Crystal	Symmetry	Method	Result
Ti8C4N3	C2/m	r2SCAN	atomic volume 10.4 Å^3/atom
LaAs3O9	C2221	HSE06	computed band gap 5.23 eV
Nd2Te3 (neodymium telluride)	Pnma	r²SCAN+rVV10	nearest-neighbour Nd–Te distance 3.18 angstrom
AgZnGaAl2	P21/m	r2SCAN	400–700 nm absorption cross section per volume of a sphere in water in the small-particle limit 5.4 μm²/μm³; 700–1350 nm absorption cross section per volume of a sphere in water in the small-particle limit 1.6 μm²/μm³